Simulation summary

formula	space group	theory	result
Ca3La2Sn4	P21/c	DFT-r2SCAN	mean Bader basin volume (Ca) 15.5 Å³; mean Bader basin volume (La) 27.4 Å³; mean Bader basin volume (Sn) 45.2 Å³
triclinic Ba13Bi11O36 (barium bismuth oxide)	P-1, #2	DFT-r2SCAN	mean Bader basin volume (Ba) 23.9 Å³; mean Bader basin volume (Bi) 14.3 Å³; mean Bader basin volume (O) 14.9 Å³
hexagonal FeInO3	-	r²SCAN+U	mean Bader basin volume (Fe) 8.6 Å³; mean Bader basin volume (In) 11.6 Å³; mean Bader basin volume (O) 13.0 Å³
monoclinic AgTi4S8 (silver titanium sulfide)	C2/m, #12	DFT-r2SCAN	mean Bader basin volume (Ag) 17.9 Å³; mean Bader basin volume (Ti) 8.8 Å³; mean Bader basin volume (S) 25.8 Å³
orthorhombic Ho2Al3Ge4 (holmium aluminum germanide)	Cmce, #64	DFT-r2SCAN	mean Bader basin volume (Ho) 16.8 Å³; mean Bader basin volume (Al) 9.2 Å³; mean Bader basin volume (Ge) 27.4 Å³
triclinic C12H18Cd3N12O2S4	P-1, #2	r²SCAN+rVV10	mean Bader basin volume (Cd) 17.0 Å³; mean Bader basin volume (C) 8.3 Å³; mean Bader basin volume (O) 15.2 Å³; mean Bader basin volume (N) 12.4 Å³; mean Bader basin volume (H) 5.7 Å³; mean Bader basin volume (S) 30.8 Å³
hcp Cd	P63/mmc	DFT-r2SCAN	mean Bader basin volume (Cd) 22.1 Å³
orthorhombic MgFe2B6 (magnesium iron boride)	Immm, #71	DFT-r2SCAN	mean Bader basin volume (Mg) 5.5 Å³; mean Bader basin volume (Fe) 8.9 Å³; mean Bader basin volume (B) 8.8 Å³
monoclinic KYCuBr5 (potassium yttrium copper bromide)	C2/c, #15	r²SCAN+rVV10	mean Bader basin volume (K) 22.9 Å³; mean Bader basin volume (Y) 14.8 Å³; mean Bader basin volume (Cu) 16.0 Å³; mean Bader basin volume (Br) 39.6 Å³
SrSe2	Pnma	r²SCAN+rVV10	mean Bader basin volume (Sr) 18.4 Å³; mean Bader basin volume (Se) 29.8 Å³
TiVSnC	P-3m1	DFT-r2SCAN	mean Bader basin volume (Ti) 9.8 Å³; mean Bader basin volume (V) 9.7 Å³; mean Bader basin volume (Sn) 24.4 Å³; mean Bader basin volume (C) 12.7 Å³
IrTe7Cl7	P-1	r²SCAN+rVV10	mean Bader basin volume (Ir) 19.9 Å³; mean Bader basin volume (Te) 27.8 Å³; mean Bader basin volume (Cl) 29.5 Å³